First-principles data

MgLaRhSi2 [I-4m2] by DFT (PBEsol) → C33 196.3 GPa, C44 79.35 GPa, νH 0.261, aggregate compressional wave velocity VP 5.819 km/s, transverse acoustic velocity vT in polycrystalline form 3.310 km/s, Debye characteristic temperature from elastic data 415.1 K
Zr6Ga2Al [P-62m] by DFT (PBEsol) → C33 136.6 GPa, C44 39.50 GPa, νH 0.346, aggregate compressional wave velocity VP 4.975 km/s, transverse acoustic velocity vT in polycrystalline form 2.413 km/s, Debye characteristic temperature from elastic data 296.2 K
Al5Co4Pt [P4/mmm, No. 123] by DFT (r2SCAN) → C33 292.4 GPa, C44 134.4 GPa, νH 0.248, aggregate compressional wave velocity VP 6.770 km/s, transverse acoustic velocity vT in polycrystalline form 3.921 km/s, Debye characteristic temperature from elastic data 567.6 K
Al7Cu3Ru4 [P4/mmm, No. 123] by DFT (PBEsol) → C33 275.5 GPa, C44 107.3 GPa, νH 0.270
Al2C3N3Ti8 [P-3m1, No. 164] by DFT (PBEsol) → C33 350.0 GPa, C44 153.7 GPa, νH 0.194
NiAg2Zn5 [I4/mmm] by DFT (PBEsol) → C33 125.5 GPa, C44 69.03 GPa, νH 0.390, aggregate compressional wave velocity VP 4.244 km/s, transverse acoustic velocity vT in polycrystalline form 1.800 km/s, Debye characteristic temperature from elastic data 252.4 K
ordered Hf2CSi0.5Ge0.5 [P-6m2, No. 187] by DFT (PBEsol) → C33 300.7 GPa, C44 126.6 GPa, νH 0.235, aggregate compressional wave velocity VP 5.263 km/s, transverse acoustic velocity vT in polycrystalline form 3.096 km/s, Debye characteristic temperature from elastic data 411.3 K
AlCrIn2O6 [R3, No. 146] by DFT (r2SCAN) → C33 253.5 GPa, C44 101.7 GPa, maximum atom-resolved spin moment 2.567 μB, νH 0.280
Se3Sn2Sr [P-3m1, No. 164] by DFT (PBEsol) → C33 77.59 GPa, C44 44.80 GPa, νH 0.266, aggregate compressional wave velocity VP 4.027 km/s, transverse acoustic velocity vT in polycrystalline form 2.274 km/s, Debye characteristic temperature from elastic data 248.3 K
LaRu2NiGa4 [R-3m] by DFT (PBEsol) → C33 159.2 GPa, C44 58.50 GPa, νH 0.314, aggregate compressional wave velocity VP 4.799 km/s, transverse acoustic velocity vT in polycrystalline form 2.499 km/s, Debye characteristic temperature from elastic data 326.6 K
GeMg2PtSr [I4mm, No. 107] by DFT (PBEsol) → C33 104.5 GPa, C44 26.24 GPa, νH 0.308, aggregate compressional wave velocity VP 4.004 km/s, transverse acoustic velocity vT in polycrystalline form 2.107 km/s, Debye characteristic temperature from elastic data 249.9 K
ordered RhZn2Ge0.5Si0.5 [P-6m2, No. 187] by DFT (PBEsol) → C33 247.6 GPa, C44 50.91 GPa, νH 0.320, aggregate compressional wave velocity VP 5.303 km/s, transverse acoustic velocity vT in polycrystalline form 2.727 km/s, Debye characteristic temperature from elastic data 371.9 K
GeLa3S2 [P-3m1, No. 164] by DFT (PBEsol) → C33 97.00 GPa, C44 59.61 GPa, νH 0.275, aggregate compressional wave velocity VP 4.633 km/s, transverse acoustic velocity vT in polycrystalline form 2.580 km/s, Debye characteristic temperature from elastic data 287.6 K
AuBaGeIn2 [I4mm, No. 107] by DFT-LDA → C33 101.7 GPa, C44 36.38 GPa, νH 0.315, aggregate compressional wave velocity VP 3.420 km/s, transverse acoustic velocity vT in polycrystalline form 1.778 km/s, Debye characteristic temperature from elastic data 204.4 K
InPd2Th2 [P4/mbm, No. 127] by DFT (PBEsol) → C33 149.4 GPa, C44 43.96 GPa, νH 0.356, aggregate compressional wave velocity VP 3.768 km/s, transverse acoustic velocity vT in polycrystalline form 1.784 km/s, Debye characteristic temperature from elastic data 209.4 K
Br6GeRbSb [P312, No. 149] by DFT (PBEsol) → C33 9.40 GPa, C44 5.11 GPa, νH 0.344, aggregate compressional wave velocity VP 2.100 km/s, transverse acoustic velocity vT in polycrystalline form 1.023 km/s, Debye characteristic temperature from elastic data 102.2 K
ScRuNiSi2 [I-4m2] by DFT (PBEsol) → C33 301.8 GPa, C44 81.27 GPa, νH 0.289, aggregate compressional wave velocity VP 6.860 km/s, transverse acoustic velocity vT in polycrystalline form 3.739 km/s, Debye characteristic temperature from elastic data 510.1 K
Ca2Ga3Ir4Zn [P-4m2, No. 115] by hybrid DFT (HSE06) → C33 168.4 GPa, C44 34.95 GPa, νH 0.393
BLa2Pd6 [P-3m1, No. 164] by DFT (PBEsol) → C33 197.8 GPa, C44 35.16 GPa, νH 0.339, aggregate compressional wave velocity VP 4.368 km/s, transverse acoustic velocity vT in polycrystalline form 2.154 km/s, Debye characteristic temperature from elastic data 279.2 K
MoIr3Al2 [P4/mmm] by DFT (PBEsol) → C33 375.7 GPa, C44 185.9 GPa, νH 0.262, aggregate compressional wave velocity VP 5.752 km/s, transverse acoustic velocity vT in polycrystalline form 3.264 km/s, Debye characteristic temperature from elastic data 451.1 K
Al4V5 [I4/mmm, No. 139] by DFT (PBEsol) → C33 195.3 GPa, C44 128.7 GPa, νH 0.271, aggregate compressional wave velocity VP 7.316 km/s, transverse acoustic velocity vT in polycrystalline form 4.099 km/s, Debye characteristic temperature from elastic data 564.6 K
MgSc4Y5 [P4/mmm, No. 123] by DFT (PBEsol) → C33 52.85 GPa, C44 36.07 GPa, νH 0.300, aggregate compressional wave velocity VP 4.303 km/s, transverse acoustic velocity vT in polycrystalline form 2.298 km/s, Debye characteristic temperature from elastic data 254.5 K
Ge2IrMg4Rh [P-6m2, No. 187] by DFT (PBEsol) → C33 138.8 GPa, C44 59.31 GPa, νH 0.258, aggregate compressional wave velocity VP 5.306 km/s, transverse acoustic velocity vT in polycrystalline form 3.032 km/s, Debye characteristic temperature from elastic data 389.1 K
Co2Ga3Ti3 [P-62m, No. 189] by DFT (PBEsol) → C33 215.5 GPa, C44 95.56 GPa, νH 0.277, aggregate compressional wave velocity VP 6.081 km/s, transverse acoustic velocity vT in polycrystalline form 3.378 km/s, Debye characteristic temperature from elastic data 465.5 K
CdSn4Te5 [I4, No. 79] by DFT (PBEsol) → C33 122.2 GPa, C44 14.15 GPa, νH 0.284, aggregate compressional wave velocity VP 3.464 km/s, transverse acoustic velocity vT in polycrystalline form 1.901 km/s, Debye characteristic temperature from elastic data 202.7 K
ordered CaCuP0.5As0.5 [P-6m2, No. 187] by DFT (PBEsol) → C33 90.98 GPa, C44 42.40 GPa, νH 0.226, aggregate compressional wave velocity VP 5.546 km/s, transverse acoustic velocity vT in polycrystalline form 3.299 km/s, Debye characteristic temperature from elastic data 410.6 K
HfIr2Sc2 [P-3m1, No. 164] by DFT (PBEsol) → C33 184.8 GPa, C44 67.85 GPa, νH 0.329, aggregate compressional wave velocity VP 4.434 km/s, transverse acoustic velocity vT in polycrystalline form 2.241 km/s, Debye characteristic temperature from elastic data 278.8 K
InLa3Ru [P63/mmc, No. 194] by DFT (PBEsol) → C33 96.06 GPa, C44 24.74 GPa, νH 0.258, aggregate compressional wave velocity VP 3.334 km/s, transverse acoustic velocity vT in polycrystalline form 1.904 km/s, Debye characteristic temperature from elastic data 206.1 K
HfTi4N4 [I4/m] by DFT (PBEsol) → C33 464.3 GPa, C44 127.6 GPa, νH 0.254, aggregate compressional wave velocity VP 7.793 km/s, transverse acoustic velocity vT in polycrystalline form 4.477 km/s, Debye characteristic temperature from elastic data 670.8 K
CO2Zr6 [P-31m, No. 162] by DFT (r2SCAN) → C33 286.4 GPa, C44 59.63 GPa, νH 0.314, aggregate compressional wave velocity VP 6.228 km/s, transverse acoustic velocity vT in polycrystalline form 3.245 km/s, Debye characteristic temperature from elastic data 426.8 K
MoAl [P4/nmm] by HISS → C33 292.3 GPa, C44 152.3 GPa, νH 0.229, aggregate compressional wave velocity VP 7.295 km/s, transverse acoustic velocity vT in polycrystalline form 4.325 km/s, Debye characteristic temperature from elastic data 578.3 K
Co5CuTi4 [P4/mmm, No. 123] by DFT (PBEsol) → C33 319.5 GPa, C44 68.60 GPa, νH 0.362